Simulation summary

Be₂Na₂PAs in P6̄m2 was studied in LDA+SOC, where its hole mass (harmonic mean over directions) equals 0.343 m_e.
rock-salt InSe in Fm-3m (+2.25% biaxial strain in the (001) plane) was studied in DFT-PBEsol (remark: doubtful: the k-mesh, or the interpolation on it, may be too coarse), where its volume equals 25 Å³ per atom.
Within DFT (LDA), Cd₂BaCs₂Se₄ in C2/m (uniaxially strained by +3.6% along [100]) is found to have a computed band gap of 1.2 eV.
AgGeNS in C2/c was studied in DFT-r2SCAN (remark: doubtful), where its mean electronic relative permittivity equals 5.941 and its long-wavelength refractive index (mean over directions) equals 2.438.
Within DFT (LDA), BaPdP in P63/mmc is found to have a density of states within about 0.2 eV of the Fermi level of 0.619 states/eV per atom.
Zn₅STe₄ in R3m was studied in rev-vdW-DF2, where its hole mass (harmonic mean over directions) equals 0.178 m_e.
Within DFT-PBEsol, HfO2 in P42/nmc (-1.2% biaxial strain in the (100) plane) (remark: doubtful: two programs disagree under PBEsol) is found to have a static dielectric constant of 88. Experiment gives HfO2 (phase not stated) a static permittivity of 25 (gate dielectric).
Within vdW-DF-cx, RuIrW₂ in I4/mmm is found to have a volume of 15 Å³ per atom.
Within SevenNet-0 (machine-learned potential), Sc₂HgSe₂Te₂ in C2 (+3% (001) biaxial strain) is found to have an energy relative to the unstrained cell of 6.528 meV/atom and a mean in-plane stress, positive in tension of 0.974 GPa.
Within DFT-PBEsol, La2RuPtSi6 in Amm2 is found to have a longitudinal speed of sound in a polycrystal of 5.594 km/s, a transverse speed of sound in a polycrystal of 3.119 km/s and an elastic Debye temperature of 395.7 K.
In₂P₂S₂Te₅Se in P1 was studied in DD-RSH-CAM, where its computed smallest direct gap equals 1.538 eV.
Within PBEsol+SOC, NiVCaAs₂ in I4̄m2 (at the lattice parameters of SrVNiAs₂) is found to have a density of states within about 0.2 eV of the Fermi level of 0.557 states/eV per atom, a largest spin moment on one atom of 1.092 μB and a largest orbital moment on one atom, in size of 0.007 μB.